Calculated properties

(100) MgZnO₂ surface in Ama2, 11.5 Å thick by GGA-PBE → IP 5.58 eV